Computed values

Ba3Hf2O7 (space group I4/mmm), La at the Ba position (La_Ba), 4e site at (0, 0, 0.19), most favorable growth conditions for the defect; r2SCAN with HSE06 band edges (remark: further charges may be stable); E_form (EF at midgap) -0.84 eV
beta-TeO3, Nb at the Te position (Nb_Te), in equilibrium with the host's decomposition products; r2SCAN with HSE06 band edges; E_form (EF at midgap) 1.57 eV
YSc5N6 (space group C2/m), Sc-on-Y antisite (Sc_Y), defect formation energy minimized over growth conditions; r2SCAN with HSE06 band edges (remark: Its formation energy is below zero at every Fermi level, so either the crystal takes up this defect in bulk, or a competing phase that would limit it isn't listed); E_form (EF at midgap) -0.34 eV
BaZn2(PO4)2 (space group P21/c), Mn on Zn's site, site 4e at 0.43 0.07 0.71, in the growth that favours it most; r2SCAN with HSE06 band edges; E_form (EF at midgap) 0.14 eV
Ba3Sc4O9 (space group R-3m), Sm on Sc's site, site 6c at 0 0 0.16, in the growth that favours it most; r2SCAN with HSE06 band edges (remark: further charges may be stable); E_form (EF at midgap) 0.48 eV
Li6NBr3 (space group Ibca), S at the N position (S_N), 8a site, fractional coordinates 0, 0, 0, growth limit where the defect forms most readily; r2SCAN with HSE06 band edges; E_form (EF at midgap) -0.12 eV
rhombohedral MoS2, Co at the Mo position (Co_Mo), defect formation energy minimized over growth conditions; r2SCAN+rVV10 with HSE06 band edges; E_form (EF at midgap) 2.70 eV
double perovskite Ca2MgWO6, Nb at the W position (Nb_W), defect formation energy minimized over growth conditions; r2SCAN with HSE06 band edges; E_form (EF at midgap) 0.43 eV
Hf3O3N2 (space group Cmcm), O monovacancy (V_O), 8f site at (0, 0.04, 0.12), most favorable growth conditions for the defect; r2SCAN with HSE06 band edges (remark: further charges may be stable); E_form (EF at midgap) 1.70 eV
CdCN2 (space group R-3m), Gd at the Cd position (Gd_Cd), in equilibrium with the host's decomposition products; r2SCAN with HSE06 band edges; E_form (EF at midgap) 0.49 eV
Sr6CaZr(BO3)6 (space group R-3), La at the Ca position (La_Ca), defect formation energy minimized over growth conditions; r2SCAN with HSE06 band edges (remark: further charges may be stable); E_form (EF at midgap) -0.35 eV
NiAs-type BaO (space group P63/mmc), interstitial H, in the growth that favours it most; r2SCAN with HSE06 band edges (remark: further charges may be stable); E_form (EF at midgap) 0.61 eV
Ag3NSeO3 (space group R3c), O-on-N antisite (O_N), in equilibrium with the host's decomposition products; r2SCAN with HSE06 band edges (remark: further charges may be stable; Its formation energy is below zero at every Fermi level, so either the crystal takes up this defect in bulk, or a competing phase that would limit it isn't listed); E_form (EF at midgap) -1.35 eV
Ba3Sr4O7 (space group Immm), interstitial H, in the growth that favours it most; r2SCAN with HSE06 band edges (remark: further charges may be stable); E_form (EF at midgap) 0.65 eV
BaTa2O6 (space group P-31m), Cl at the O position (Cl_O), defect formation energy minimized over growth conditions; r2SCAN with HSE06 band edges (remark: further charges may be stable); E_form (EF at midgap) 0.25 eV
Sn5(BF4)F9 (space group P21/c), interstitial F, in the growth that favours it most; r2SCAN+rVV10 with HSE06 band edges; E_form (EF at midgap) 0.45 eV
polar orthorhombic HfO2 (space group Pca21), Pd at the Hf position (Pd_Hf), defect formation energy minimized over growth conditions; r2SCAN with HSE06 band edges; E_form (EF at midgap) 1.01 eV
La6WO12 (space group R-3), Nb at the W position (Nb_W), defect formation energy minimized over growth conditions; r2SCAN with HSE06 band edges; E_form (EF at midgap) -0.22 eV
Hf3GeO8 (space group I-42m), Ge-on-Hf antisite (Ge_Hf), Wyckoff position 4d (0, 0.5, 0.25), growth conditions most favorable for the defect; r2SCAN with HSE06 band edges (remark: further charges may be stable); E_form (EF at midgap) 0.31 eV
ScAl3N4 (space group Cm), Mg at the Sc position (Mg_Sc), defect formation energy minimized over growth conditions; r2SCAN with HSE06 band edges; E_form (EF at midgap) -0.34 eV
calcite-type ScBO3, Mg at the Sc position (Mg_Sc), defect formation energy minimized over growth conditions; r2SCAN with HSE06 band edges (remark: further charges may be stable); E_form (EF at midgap) -0.15 eV
sillenite-type Bi12TiO20, Ti-on-Bi antisite (Ti_Bi), defect formation energy minimized over growth conditions; r2SCAN with HSE06 band edges (remark: further charges may be stable); E_form (EF at midgap) 0.86 eV
Ba2LaTaO6 (space group P21/c), H interstitial (H_i), defect formation energy minimized over growth conditions; r2SCAN with HSE06 band edges; E_form (EF at midgap) 0.64 eV
Si5O(PO4)6 (space group R-3), N at the O position (N_O), 18f site at (0.02, 0.82, 0.41), most favorable growth conditions for the defect; r2SCAN with HSE06 band edges; E_form (EF at midgap) 1.48 eV
Lu2SiO5 (space group P21/c), As at the Si position (As_Si), defect formation energy minimized over growth conditions; r2SCAN with HSE06 band edges; E_form (EF at midgap) 0.68 eV
Ca2HfZrO6 (space group P21/c), vanadium at the Hf position, defect formation energy minimized over growth conditions; r2SCAN with HSE06 band edges; E_form (EF at midgap) 0.60 eV
γ-Mg2GeO4, Ge-on-Mg antisite (Ge_Mg), defect formation energy minimized over growth conditions; r2SCAN with HSE06 band edges (remark: further charges may be stable); E_form (EF at midgap) -0.09 eV
Sr2Hf3O8 (space group C2/m), Al at the Hf position (Al_Hf), Wyckoff site 4h, x = 0, y = 0.26, z = 0.5, growth conditions giving the lowest defect formation energy; r2SCAN with HSE06 band edges; E_form (EF at midgap) 0.28 eV
Ba2Ti4O9F2 (space group C2/m), Cl on O's site, site 2a at 0 0 0, in the growth that favours it most; r2SCAN with HSE06 band edges (remark: further charges may be stable); E_form (EF at midgap) 0.63 eV
CaZnOS (space group P63mc), O-on-S antisite (O_S), defect formation energy minimized over growth conditions; r2SCAN with HSE06 band edges; E_form (EF at midgap) 0.72 eV
thortveitite-type Zn2P2O7, N at the O position (N_O), 2c site (0, 0, 0.5), most favorable growth conditions for this defect; r2SCAN with HSE06 band edges; E_form (EF at midgap) 1.24 eV
scheelite-type YVO$_{4}$, substitutional manganese impurity at the yttrium site, in the growth limit that most favours this defect; r2SCAN with HSE06 band edges; E_form (EF at midgap) 1.25 eV